{"formula": "RbCoF₃", "sg": "P4/mmm", "xc": "DFT (LDA)", "net moment [μB per atom]": 0.00}
{"formula": "Co₂NiCu₃Sn₂", "sg": "Pm", "case": "uniaxial strain ε = +1% along [001]", "xc": "SOGGA11", "net moment [μB per atom]": 0.20}
{"formula": "VCuTe2", "sg": "P21/m", "xc": "DFT-PBEsol", "net moment [μB per atom]": 0.49}
{"formula": "Fe₂PtPd", "sg": "Pmmm", "xc": "WC", "net moment [μB per atom]": 1.61}